RbCuMnTe2 (I-4m2), +2.4% uniaxial strain along [001]
functional: PBEsol
volume: 27.9 Å³ per atom

tetragonal NaAlTiSe4 (No. 82)
functional: PBEsol
lowest optical phonon at the zone centre (negative if imaginary): 40.25 cm⁻¹
onset of strong absorption (10 per μm): 1.945 eV
reflectance at 589 nm: 30.80 %
refractive index at 589 nm: 3.316
extinction coefficient at 589 nm: 0.733
refractive index at 193 nm: 1.860

orthorhombic LaZn2GeO (No. 63), fixed LaZn2GeC cell
functional: r2SCAN
mean distance to the nearest neighbour: 2.321 Å
mean distance from the O site to its 2 nearest neighbours: 2.120 Å

tetragonal Y2Ni4AlGe3 (No. 115), uniaxial strain ∥ [100]: +3%
functional: HSE06
volume: 16.0 Å³ per atom

C8H9N3O2Se2 (P-1)
functional: r2SCAN
remark: doubtful
mean electron effective mass: 7.04 electron masses

trigonal Au5Sn4Bi (No. 156)
functional: r2SCAN
density of states within about 0.2 eV of the Fermi level: 0.327 states/eV per atom

Sr2LaWO6 (C2/m), +0.5% biaxial strain in the (001) plane
functional: r2SCAN
lattice constant a: 10.18 Å
lattice constant b: 5.975 Å
lattice constant c: 6.014 Å
density: 6.531 g/cm³
mean distance to the nearest neighbour: 2.129 Å
shortest distance from W to its first shell of neighbours: 1.968 Å

YCoMn (Pmma)
functional: PBEsol
elastic Debye temperature: 348.8 K

orthorhombic YCoAl4 (No. 63)
functional: PET-OMat-S (machine-learned potential)
lowest optical phonon at the zone centre (negative if imaginary): 114.4 cm⁻¹

tetragonal AgIn8 (No. 139), at 2 gigapascals
functional: SCAN+rVV10
volume: 23.3 Å³ per atom

orthorhombic Fe5PdNi6 (No. 65), uniaxial strain ∥ [100]: -1.5%
functional: MACE-MPA-0 (machine-learned potential)
energy relative to the unstrained cell: 1.020 meV/atom
uniaxial stress, positive in tension: -1.805 GPa

Y2HfN2S2 (I4/mmm)
functional: B3PW91
calculated band gap: 2.05 eV

hexagonal GdPdSn (No. 189), fixed GdPdAl cell
functional: PBEsol
elastic constant C13: 122.8 GPa
elastic constant C33: 196.5 GPa
elastic constant C44: 76.41 GPa
largest spin moment on one atom: 7.004 μB
Poisson's ratio (Hill average): 0.318
longitudinal speed of sound in a polycrystal: 4.677 km/s

Cr2Pt9Cu (I4/mmm), I4/mmm order with 56% unlike pairs
functional: PBEsol
formation energy: -0.20 eV per atom

monoclinic ordered In0.25Ga0.75Te0.5Se0.5 (No. 8), uniaxial strain ∥ [010]: -3%
functional: r2SCAN+D3(BJ)
energy relative to the unstrained cell: 6.472 meV/atom
uniaxial stress, positive in tension: -2.393 GPa

rhombohedral ordered In0.25Al0.75Sb0.5As0.5 (No. 160), (0001)-plane biaxial strain: -0.75%
functional: r2SCANh
calculated smallest direct gap: 0.589 eV